DFT results

At the HSE level, Ni2TiSi2 [P4/mbm] (using the MoNi2Si2 cell parameters) (remark: doubtful) shows a maximum site-projected spin moment of 0.239 Bohr magnetons.

At the HSE level, HgMn3S3Te [Pmm2] (using the Mg3HgS3Te cell parameters) shows a maximum site-projected spin moment of 4.569 Bohr magnetons.

At the r2SCAN+D3(BJ) level, Sc3VO4Br4 [Fmm2] (at 3 GPa) shows a maximum site-projected spin moment of 1.627 Bohr magnetons.

At the HSE level, VSe2 [Pnma] shows a maximum site-projected spin moment of 1.591 Bohr magnetons.

At the MS0 level, Ni2BaSi2O7 [I4/mmm] (remark: not the ground state) shows a maximum site-projected spin moment of 1.691 Bohr magnetons.

At the TM level, VGaF6 [R-3] (+0.75% biaxial strain in the (0001) plane) shows a maximum site-projected spin moment of 1.830 Bohr magnetons, a strain energy per atom of -0.304 meV atom⁻¹ and a mean in-plane normal stress in the tension-positive convention of 0.343 GPa.

According to SCAN+rVV10, GaCo2LiO4 [I-42m] has a maximum site-projected spin moment of 2.555 Bohr magnetons.

According to HSE03, MoYO4 [C2/c] has a maximum site-projected spin moment of 0.553 Bohr magnetons.

At the HSE06+D3 level, AlCrO2Cl2 [Pmm2] shows a maximum site-projected spin moment of 2.892 Bohr magnetons.

According to r2SCAN+rVV10, RuNaF6 [R-3] (-1% biaxial strain parallel to (0001)) has a maximum site-projected spin moment of 2.188 Bohr magnetons.

At the HSE level, DyYV2O8 [I-4m2] shows a maximum site-projected spin moment of 4.939 Bohr magnetons.

According to HSEsol, Ti2WS5Te [P3m1] (using the WMo2S5Te cell parameters) has a maximum site-projected spin moment of 0.525 Bohr magnetons.

At the mBJ level, NiMgO2 [Pmmm] ([001] axis strained uniaxially by -4.5%) shows a maximum site-projected spin moment of 1.714 Bohr magnetons.

At the r²SCAN level, SnMnRb2S4 [I-42m] shows a maximum site-projected spin moment of 4.419 Bohr magnetons.

At the rVV10 level, CoSiSO2 [Pmc21] (at a pressure of 4 GPa) shows a maximum site-projected spin moment of 0.928 Bohr magnetons.

According to N12, NdSF [Cmme] has a maximum site-projected spin moment of 2.965 Bohr magnetons.